With r²SCAN, we obtain for the (11-21) facet of Pd6Ge2S (P-62m, no. 189) (remark: on the PdS side of (11−21), with the saddle 0.05 eV below the gas) a dissociative adsorption barrier of gas-phase H2 (r2SCAN) of 0 eV.
Calculations on the (130) facet of Sc4GeS2 (Cmcm, no. 63) with r²SCAN (remark: on (130), with the saddle 0.05 eV below the gas) yield a dissociative adsorption barrier of gas-phase H2 (r2SCAN) of 0 eV.
Calculations on the (11-20) facet of SnNiLi (P6_3/mmc, no. 194) with r²SCAN (remark: on (11−20), nearest to Ni) yield a dissociative adsorption barrier of gas-phase H2 (r2SCAN) of 0.19 eV.
With r²SCAN, we obtain for the (101) facet of InNa5O4 (Pmmn, no. 59) (remark: on (101), with the saddle 0.15 eV below the gas) a dissociative adsorption barrier of gas-phase H2 (r2SCAN) of 0 eV.
With r²SCAN, we obtain for the (0001) surface of Mg8Hg4Ti8O11 (R-3m) (remark: on (0001), next to Hg) a dissociative adsorption barrier of gas-phase H2 (r2SCAN) of 2 eV, a r²SCAN co-adsorption energy of adjacent H2 fragments of 1.51 eV and an ETS for H2 dissociation in r2SCAN of 2.00 eV.
Calculations on the (100) facet of TaNdSr2O6 (P2_1/c, no. 14) with r²SCAN (remark: on (100), with the saddle 0.08 eV below the gas) yield a dissociative adsorption barrier of gas-phase H2 (r2SCAN) of 0 eV.
With r²SCAN, we obtain for the (10-11) facet of Zn3NiMg2 (R-3m, no. 166) (remark: on the NiZn2 side of (10−11), nearest to Ni) a dissociative adsorption barrier of gas-phase H2 (r2SCAN) of 0.08 eV.
Calculations on the (100) facet of V2LaSr5O7N3 (P2_1, no. 4) with r²SCAN (remark: on (100), next to O and Sr) yield a dissociative adsorption barrier of gas-phase H2 (r2SCAN) of 0.02 eV, a H2 dissociation barrier relative to the adsorbed molecule at the r2SCAN level of 0.15 eV, an ETS for H2 dissociation in r2SCAN of 0.02 eV and a r²SCAN co-adsorption energy of adjacent H2 fragments of -0.37 eV.
Calculations on the (10-14) surface of Sr7Nb2O12 (R-3) with r²SCAN (remark: on (10−14), with the saddle 0.16 eV below the gas) yield a dissociative adsorption barrier of gas-phase H2 (r2SCAN) of 0 eV.
With r²SCAN, we obtain for the (0001) facet of Al4Ti2C5 (R-3m, no. 166) (remark: on (0001), next to Al and C) a dissociative adsorption barrier of gas-phase H2 (r2SCAN) of 0.84 eV, a r²SCAN co-adsorption energy of adjacent H2 fragments of 0.39 eV and an ETS for H2 dissociation in r2SCAN of 0.84 eV.
With r²SCAN, we obtain for the (100) surface of LaTh3CN3 (Pm-3m) (remark: on the Th2CN side of (100), next to Th) a dissociative adsorption barrier of gas-phase H2 (r2SCAN) of 0.09 eV, a H2 dissociation barrier relative to the adsorbed molecule at the r2SCAN level of 0.19 eV and an ETS for H2 dissociation in r2SCAN of 0.09 eV.
With r²SCAN, we obtain for the (010) facet of AlInPd4 (Pmc2_1, no. 26) (remark: on (010), next to Pd) a dissociative adsorption barrier of gas-phase H2 (r2SCAN) of 0.09 eV, a H2 dissociation barrier relative to the adsorbed molecule at the r2SCAN level of 0.27 eV, an ETS for H2 dissociation in r2SCAN of 0.09 eV and a r²SCAN co-adsorption energy of adjacent H2 fragments of -0.54 eV.
With r²SCAN, we obtain for the (01-14) facet of AuY6Te5 (P-3m1, no. 164) (remark: on (01−14), next to Y) a dissociative adsorption barrier of gas-phase H2 (r2SCAN) of 0.14 eV, a H2 dissociation barrier relative to the adsorbed molecule at the r2SCAN level of 0.30 eV and an ETS for H2 dissociation in r2SCAN of 0.14 eV.
Calculations on the (100) facet of half-Heusler NiScSb (F-43m, no. 216) with r²SCAN (remark: on (100), with the saddle 0.76 eV below the gas) yield a dissociative adsorption barrier of gas-phase H2 (r2SCAN) of 0 eV.
Calculations on the (010) surface of MgZn2O3 (Cmc21) with r²SCAN (remark: on (010), with the saddle 0.02 eV below the gas) yield a dissociative adsorption barrier of gas-phase H2 (r2SCAN) of 0 eV.
Calculations on the (010) facet of Zn4Ir2Ni3GeSb (Cmmm, no. 65) with r²SCAN (remark: on (010), nearest to Ge) yield a dissociative adsorption barrier of gas-phase H2 (r2SCAN) of 0.94 eV and an ETS for H2 dissociation in r2SCAN of 0.94 eV.
Calculations on the (001) surface of Co4GeP3 (P21/m) with r²SCAN (remark: on (001), nearest to Co) yield a dissociative adsorption barrier of gas-phase H2 (r2SCAN) of 0.06 eV.
With r²SCAN, we obtain for the (001) facet of Sc2BiO2 (I4/mmm, no. 139) (remark: on (001), next to Bi and Sc) a dissociative adsorption barrier of gas-phase H2 (r2SCAN) of 0.59 eV, a H2 dissociation barrier relative to the adsorbed molecule at the r2SCAN level of 0.68 eV and an ETS for H2 dissociation in r2SCAN of 0.59 eV.
Calculations on the (001) facet of Ti7Mg2O2N7 (I4/mmm, no. 139) with r²SCAN (remark: on the TiN side of (001), next to N and Ti) yield a dissociative adsorption barrier of gas-phase H2 (r2SCAN) of 0.81 eV, a H2 dissociation barrier relative to the adsorbed molecule at the r2SCAN level of 0.92 eV, an ETS for H2 dissociation in r2SCAN of 0.81 eV and a r²SCAN co-adsorption energy of adjacent H2 fragments of 0.76 eV.
Calculations on the (100) surface of Rh2SnTe (P21/c) with r²SCAN (remark: on the second side of (100), nearest to Rh) yield a dissociative adsorption barrier of gas-phase H2 (r2SCAN) of 0.02 eV.
With r²SCAN, we obtain for the (110) surface of MgRhCuSn (F-43m) (remark: on (110), nearest to Rh) a dissociative adsorption barrier of gas-phase H2 (r2SCAN) of 0.22 eV and an ETS for H2 dissociation in r2SCAN of 0.22 eV.
Calculations on the (001) facet of IrBiSe (Pbca, no. 61) with the study of a molecule's splitting in DFT (r2SCAN, on a path from the gas that only a learned potential relaxed) (remark: on (001)) yield a dissociative adsorption barrier of gas-phase H2 (r2SCAN) of 0 eV.
Calculations on the (011) facet of Co4SiP3 (Pm, no. 6) with r²SCAN (remark: on the SiP side of (011), nearest to Co) yield a dissociative adsorption barrier of gas-phase H2 (r2SCAN) of 0.15 eV.
Calculations on the (001) facet of zirconium silicon selenide (I4/mmm, no. 139) with r²SCAN (remark: on the first side of (001), next to Se and Zr) yield a dissociative adsorption barrier of gas-phase H2 (r2SCAN) of 2.07 eV, an ETS for H2 dissociation in r2SCAN of 2.07 eV and a r²SCAN co-adsorption energy of adjacent H2 fragments of 1.81 eV.